formula & symmetry & case & theory & result \\
\hline
Ti1 W4 & C2/m, monoclinic & -1.5% uniaxial strain along [010] & DFT (PBE) & lattice parameter a 13.10 Å; b 4.421 Å; lattice parameter c 2.791 Å; mass density 16.26 g/cm^3; mean nearest-neighbour (NN) spacing 2.712 Å; shortest Ti–neighbor distance in the first coordination shell 2.736 Å \\
Sr4RuFeO8 & Cmmm & - & PBE+U & lattice parameter a 5.593 Å; b 12.65 Å; lattice parameter c 5.595 Å \\